Computed values

According to HSE06 on r2SCAN+rVV10 geometries, the tetragonal P42/nmc phase of Hf0.75Zr0.25O2 with 6.25% of the O sublattice left vacant without charge compensation (σ = 0, single SQS configuration, Hf24Zr8O60) (remark: not checked against measurements) has a highest filled level relative to the polar Pca21 phase's (aligned at the anions) of 0.01 eV and a lowest empty level relative to the polar Pca21 phase's (aligned at the anions) of -0.22 eV.
According to HSE06 on r2SCAN+rVV10 geometries, Hf0.5Zr0.5O2 in the antipolar Pbca phase with Mg substituting on 3.12% of cation sites and O-site vacancies on 1.56% (compensating) plus 1.56% (uncompensated) of O sites (σ = 0, single SQS configuration, Zr16Hf15MgO62) (remark: not checked against measurements) has a highest filled level relative to the polar Pca21 phase's (aligned at the anions) of 0.05 eV and a lowest empty level relative to the polar Pca21 phase's (aligned at the anions) of 0.05 eV.
At the HSE06 on r2SCAN+rVV10 geometries level, antipolar orthorhombic (Pbca) HfO2 with Sr on 3.12% of the cation sites and Ta on 6.25% of the cation sites (stress-free, one quasi-random Hf29Ta2SrO64 cell) (remark: not checked against measurements) shows a highest filled level relative to the polar Pca21 phase's (aligned at the anions) of 0.02 eV and a lowest empty level relative to the polar Pca21 phase's (aligned at the anions) of -0.01 eV.
According to HSE06 on r2SCAN+rVV10 geometries, t-HfO2 (space group P42/nmc) with 3.12% Sr on cation sites, 1.56% compensating V_O and 1.56% uncompensated V_O, each per O site (σ = 0, single SQS configuration, Hf31SrO62) (remark: not checked against measurements; the tetragonal cell is distorted, and is tetragonal only on average) has a highest filled level relative to the polar Pca21 phase's (aligned at the anions) of 0.67 eV and a lowest empty level relative to the polar Pca21 phase's (aligned at the anions) of 0.67 eV.
At the HSE06 on r2SCAN+rVV10 geometries level, monoclinic (P21/c) HfO2 with Al on 12.5% of the cation sites, Si on 6.25% of the cation sites and compensating vacancies on 3.12% of the O sites (stress-free, one quasi-random Hf26Al4Si2O62 cell) (remark: not checked against measurements) shows a highest filled level relative to the polar Pca21 phase's (aligned at the anions) of 0.12 eV and a lowest empty level relative to the polar Pca21 phase's (aligned at the anions) of 0.42 eV.
According to HSE06 on r2SCAN+rVV10 geometries, HfO2 with the monoclinic P21/c structure and dual cation substitution by Y (6.25%) and W (3.12%) (σ = 0, single SQS configuration, Hf29Y2WO64) (remark: not checked against measurements) has a highest filled level relative to the polar Pca21 phase's (aligned at the anions) of 0.03 eV and a lowest empty level relative to the polar Pca21 phase's (aligned at the anions) of -0.07 eV.
According to HSE06 on r2SCAN+rVV10 geometries, monoclinic HfO2, space group P21/c, doped with terbium (12.5% of cation sites) and containing 3.12% compensating oxygen vacancies (σ = 0, single SQS configuration, Hf28Tb4O62) (remark: not checked against measurements; 4f levels left out) has a highest filled level relative to the polar Pca21 phase's (aligned at the anions) of -0.01 eV and a lowest empty level relative to the polar Pca21 phase's (aligned at the anions) of -0.09 eV.
At the HSE06 on r2SCAN+rVV10 geometries level, P42/nmc-phase HfO2 whose cation sites are 6.25% Tm and whose O sites are 1.56% vacant, the vacancies compensating the dopant (σ = 0, single SQS configuration, Hf30Tm2O63) (remark: not checked against measurements; 4f levels left out) shows a highest filled level relative to the polar Pca21 phase's (aligned at the anions) of -0.09 eV and a lowest empty level relative to the polar Pca21 phase's (aligned at the anions) of 1.02 eV.
At the HSE06 on r2SCAN+rVV10 geometries level, HfO2 + 6.25 at.% Mg + 6.25 at.% W (cation basis), orthorhombic Pbca, antipolar (σ = 0, single SQS configuration, Hf28Mg2W2O64) (remark: not checked against measurements) shows a highest filled level relative to the polar Pca21 phase's (aligned at the anions) of -0.10 eV and a lowest empty level relative to the polar Pca21 phase's (aligned at the anions) of -0.09 eV.
According to HSE06 on r2SCAN+rVV10 geometries, antipolar orthorhombic (Pbca) Hf0.5Zr0.5O2 with S on 1.56% of the anion sites (σ = 0, single SQS configuration, Hf16Zr16O63S) (remark: not checked against measurements) has a highest filled level relative to the polar Pca21 phase's (aligned at the anions) of -0.05 eV and a lowest empty level relative to the polar Pca21 phase's (aligned at the anions) of -0.13 eV.
According to HSE06 on r2SCAN+rVV10 geometries, Al,H-codoped monoclinic HfO2 (P21/c) with Al on 3.12% of cation sites and H on 1.56% of anion sites (σ = 0, single SQS configuration, Hf31AlO63H) (remark: not checked against measurements) has a highest filled level relative to the polar Pca21 phase's (aligned at the anions) of 0.09 eV and a lowest empty level relative to the polar Pca21 phase's (aligned at the anions) of -0.18 eV.
At the HSE06 on r2SCAN+rVV10 geometries level, Hf0.5Zr0.5O2 + 3.12 at.% Ge + 3.12 at.% Ce (cation basis), orthorhombic Pbca, antipolar (σ = 0, single SQS configuration, Hf15Zr15GeCeO64) (remark: not checked against measurements) shows a highest filled level relative to the polar Pca21 phase's (aligned at the anions) of 0.03 eV and a lowest empty level relative to the polar Pca21 phase's (aligned at the anions) of 0.11 eV.
At the HSE06 on r2SCAN+rVV10 geometries level, antipolar orthorhombic (Pbca) Hf0.5Zr0.5O2 with Sc on 9.38% of the cation sites and V on 9.38% of the cation sites (stress-free, one quasi-random Hf13Zr13Sc3V3O64 cell) (remark: not checked against measurements) shows a highest filled level relative to the polar Pca21 phase's (aligned at the anions) of -0.07 eV and a lowest empty level relative to the polar Pca21 phase's (aligned at the anions) of 0.02 eV.
According to HSE06 on r2SCAN+rVV10 geometries, P21/c Hf0.75Zr0.25O2 with 3.12% of the cations replaced by Ti (σ = 0, single SQS configuration, Hf23Zr8TiO64) (remark: not checked against measurements) has a highest filled level relative to the polar Pca21 phase's (aligned at the anions) of 0.04 eV and a lowest empty level relative to the polar Pca21 phase's (aligned at the anions) of 0.02 eV.
According to HSE06 on r2SCAN+rVV10 geometries, Hf0.5Zr0.5O2 with the monoclinic P21/c structure and dual cation substitution by Ca (3.12%) and W (3.12%) (σ = 0, single SQS configuration, Hf15Zr15CaWO64) (remark: not checked against measurements) has a highest filled level relative to the polar Pca21 phase's (aligned at the anions) of 0.00 eV and a lowest empty level relative to the polar Pca21 phase's (aligned at the anions) of -0.15 eV.
At the HSE06 on r2SCAN+rVV10 geometries level, tetragonal HfO2:La,V (P42/nmc, 9.38% La and 9.38% V relative to all cations) (σ = 0, single SQS configuration, Hf26La3V3O64) (remark: not checked against measurements; the polar phase is strongly distorted; the tetragonal cell is distorted, and is tetragonal only on average) shows a highest filled level relative to the polar Pca21 phase's (aligned at the anions) of 0.04 eV and a lowest empty level relative to the polar Pca21 phase's (aligned at the anions) of 0.24 eV.
According to HSE06 on r2SCAN+rVV10 geometries, tetragonal HfO2:Sc,Mo (P42/nmc, 6.25% Sc and 3.12% Mo relative to all cations) (σ = 0, single SQS configuration, Hf29Sc2MoO64) (remark: not checked against measurements) has a highest filled level relative to the polar Pca21 phase's (aligned at the anions) of -0.14 eV and a lowest empty level relative to the polar Pca21 phase's (aligned at the anions) of 0.33 eV.
At the HSE06 on r2SCAN+rVV10 geometries level, monoclinic ZrO2, space group P21/c, doped with sodium (6.25% of cation sites) and containing 4.69% compensating oxygen vacancies (σ = 0, single SQS configuration, Zr30Na2O61) (remark: not checked against measurements) shows a highest filled level relative to the polar Pca21 phase's (aligned at the anions) of 0.02 eV and a lowest empty level relative to the polar Pca21 phase's (aligned at the anions) of -0.03 eV.